Simulation summary

r2SCAN predicts that Cl on Si's site in diamond cubic Si in Fd-3m (net spin 1 μB at charge +2 and 0 μB at charge +1) (remark: the spin is unsure; may be a broken-symmetry spin state; one charge would lose its carrier to a band) has a ΔQ in the one-dimensional configuration coordinate diagram (+2/+1) of 1.18 amu^½ Å and a largest atomic displacement between the +2 and +1 charge states of 0.16 angstrom.
r2SCAN predicts that an O atom (bonded to 1 In and 2 Ga; 2.92 Å from the defect) at interstitial H (charge +1; as a hydroxyl; nearest metals Zn at 2.5 Å, In at 2.6 Å, Ga at 2.6 Å, In at 3.3 Å and Ga at 3.4 Å) in amorphous In-Ga-Zn-O (In:Ga:Zn = 4:2:3) (remark: such values missed their lab check; a learned potential made the glass; includes a lasting rearrangement of the glass) has a ¹⁷O C_Q of 4.96 MHz and a ηQ of 0.22.